Formula; Symmetry; Method; InGa₃N₄–YGa₃N₄ mixing energy (Pm endmembers as reference) [meV atom⁻¹]
Ga₉In₂YN₁₂; P1; GGA-PBE; 0.532